r²SCAN shifted to the HSE06 gap gives KNaPtP2 (Cmcm) a refractive index n (λ → ∞) of 3.18, a high-frequency dielectric constant of 10.1, a real refractive index (589 nm) of 3.76, a birefringence in the long-wavelength limit of 1.236, a double refraction for 589 nm light of 1.207 and a direct absorption onset at α = 1 μm⁻¹ of 1.08 eV.

DFT-r2SCAN predicts that Pt6Cu2B (Fm-3m) has an average volume per atom of 14 Å3/atom.

DFT-HSE06 gives Sr2Bi2O5 (P21/c) a theoretical direct band gap of 3.17 eV, a theoretical band gap with SOC of 2.94 eV and a theoretical lowest direct bandgap including spin-orbit interaction of 2.99 eV.

DFT-r2SCAN predicts that Mg2Rh12B7 (P-6) has an E_form of -0.4 eV/atom.

DFT-r2SCAN gives Ca2AuZn2P3 (P63/mmc) an interband ε2 at 3 eV of 16 and an interband ε2 at 5 eV of 9.5.

r²SCAN+rVV10 gives CrTe2I (C2/m) an average volume of chromium atoms by Bader partitioning of 12.3 Å3, an average volume of tellurium atoms by Bader partitioning of 35.9 Å3 and an average volume of iodine atoms by Bader partitioning of 41.0 Å3.

DFT-r2SCAN gives HfRhIrAl (I-4m2) an average volume of hafnium atoms by Bader partitioning of 11.7 Å3, an average volume of rhodium atoms by Bader partitioning of 19.4 Å3, an average volume of iridium atoms by Bader partitioning of 24.0 Å3 and an average volume of aluminum atoms by Bader partitioning of 6.6 Å3.

r²SCAN+U gives TiGeF6 (Fm-3m) a n(Ti 3d) per atom summed over filled states of 1.7, a Ti 3d-band center vs. VBM (occupied states) of -4.86 eV, a n(Ge 4s) per atom summed over filled states of 1.9, a Ge 4s-band center vs. VBM (occupied states) of -3.88 eV, a n(Ge 4p) per atom summed over filled states of 0.7 and a Ge 4p-band center vs. VBM (occupied states) of -5.18 eV.

DFT-r2SCAN gives La2Pd8As (Amm2) a n(La 5d) per atom summed over filled states of 1.9, a mean energy of the filled lanthanum 5d states measured from the Fermi level of -2.80 eV, a n(La 4f) per atom summed over filled states of 0.2, a mean energy of the filled lanthanum 4f states measured from the Fermi level of -2.15 eV, a n(Pd 4d) per atom summed over filled states of 9.3 and a mean energy of the filled palladium 4d states measured from the Fermi level of -2.91 eV.

r²SCAN+U shifted to the HSE06 gap gives AgMnVCl6 (P-31c) a refractive index n (λ → ∞) of 1.94, a high-frequency dielectric constant of 3.75, a real refractive index (589 nm) of 2.02, a birefringence in the long-wavelength limit of 0.024, a double refraction for 589 nm light of 0.030 and a direct absorption onset at α = 1 μm⁻¹ of 2.46 eV.

r²SCAN+rVV10 shifted to the HSE06 gap gives NiSc6Br10 (P-1) a refractive index n (λ → ∞) of 2.66, a high-frequency dielectric constant of 7.06, a real refractive index (589 nm) of 1.98, a birefringence in the long-wavelength limit of 0.086, a double refraction for 589 nm light of 0.285 and a direct absorption onset at α = 1 μm⁻¹ of 1.22 eV.

DFT-r2SCAN predicts that PdTi3S6 (R-3) has a theoretical energy gap of 0.0 eV.